Calculated properties

DFT-r2SCAN gives LuY2Cu [#123] a phonon contribution to the basal-plane electrical resistivity at 300 K of 74.58 μΩ cm, an e-ph resistivity at 300 K (I ∥ c) of 215.3 μΩ cm, a dimensionless electron–phonon coupling λel-ph of 0.956 and an electron mean free path (EMFP) at 300 K of 1.626 nm.

DFT-r2SCAN predicts that Sc4ZrO4 [#87] (using the Sc4ZrN4 cell parameters) has a phonon contribution to the basal-plane electrical resistivity at 300 K of 78.49 μΩ cm, an e-ph resistivity at 300 K (I ∥ c) of 161.9 μΩ cm, a dimensionless electron–phonon coupling λel-ph of 1.282 and an electron mean free path (EMFP) at 300 K of 1.577 nm.